CCHCHCHCCH2CH2CO* + O* → CCHCHCHCCHCH2CO* + OH* step on the (211) surface of Rh | harmonic transition-state theory on r2SCAN+rVV10//rev-vdW-DF2 (remark: the same calculation in rev-vdW-DF2 missed its lab check on barriers; the slab's lower magnetic state isn't used) | log10 of the forward rate constant in site⁻¹ s⁻¹ at 200 °C and unit coverages 0.8 | log10 of the forward rate constant in site⁻¹ s⁻¹ at 300 °C and unit coverages 2.7 | log10 of the forward rate constant in site⁻¹ s⁻¹ at 400 °C and unit coverages 4.1 | 300 °C reverse rate constant per site at unit coverages, log10(k/s⁻¹) -2.4
SiH2N(CH3)2(ads) → N(CH3)2(ads) + SiH2(ads) on Mo(321) | harmonic transition-state theory on RPBE//rev-vdW-DF2 | base-10 logarithm of the forward reaction rate constant in s⁻¹ at 200 °C 10.5 | base-10 logarithm of the forward reaction rate constant in s⁻¹ at 300 °C 11.1 | base-10 logarithm of the forward reaction rate constant in s⁻¹ at 400 °C 11.5 | 300 °C reverse rate constant per site at unit coverages, log10(k/s⁻¹) 2.3